Computed values

formula & symmetry & functional & g(E$_F$) [per eV per atom] \\
\hline
rhombohedral Ca$_3$MgPt$_8$ & R3m, No. 160 & r²SCAN & 0.61 \\
tetragonal YIrGe & P4/nmm, No. 129 & r²SCAN & 0.40 \\
hexagonal YFe$_3$Si$_2$ & P6/mmm, No. 191 & r²SCAN & 0.20 \\
hexagonal SrNi$_4$B & P6/mmm, No. 191 & r²SCAN & 0.50 \\
Tm4B3C4 & P-1 & r²SCAN & 0.15 \\
orthorhombic ZrZnGa$_6$ & Cmmm, No. 65 & r²SCAN & 0.32 \\
tetragonal YFe$_2$Ga$_2$B & P4/mmm, No. 123 & r²SCAN & 0.39 \\
trigonal ScHf$_3$Zn$_8$ & P3m1, No. 156 & r²SCAN & 0.62 \\
monoclinic La$_8$Rh$_2$IrPt & P2/m, No. 10 & r²SCAN & 0.91 \\
tetragonal Cu$_3$InSe$_4$ & I$\bar{4}$2m, No. 121 & r²SCAN & 0.72 \\
Mg3ZrPd4 & P4/mmm & r²SCAN & 0.54 \\
hexagonal SrIrGe & P$\bar{6}$m2, No. 187 & r²SCAN & 0.62 \\
Hf3C2O & C2/m & r²SCAN & 0.24 \\
orthorhombic Ca$_2$RhIr$_4$B$_4$ & Fmmm, No. 69 & r²SCAN & 0.38 \\
tetragonal Sc$_5$SbTe$_4$ & I4/m, No. 87 & r2SCAN+rVV10 & 0.68 \\
tetragonal AgIn$_3$ & P4/mmm, No. 123 & r²SCAN & 0.36 \\
hexagonal Y$_2$Au$_2$GeSi & P$\bar{6}$m2, No. 187 & r²SCAN & 0.38 \\
La4MgRu & F-43m & r²SCAN & 0.93 \\
hexagonal Li$_2$TaVS$_4$ & P$\bar{6}$m2, No. 187 & r²SCAN & 0.087 \\
tetragonal RuIrCu & P4/nmm, No. 129 & r²SCAN & 0.74 \\
orthorhombic CaNiSn$_3$ & Cmmm, No. 65 & r²SCAN & 0.32 \\
monoclinic Sr$_2$Co$_2$P$_2$N & C2/m, No. 12 & r²SCAN & 0.23 \\
monoclinic GeVSe$_4$ & P2/m, No. 10 & r2SCAN+rVV10 & 0.52 \\
orthorhombic CoPt$_5$ & Cmmm, No. 65 & r²SCAN & 0.97 \\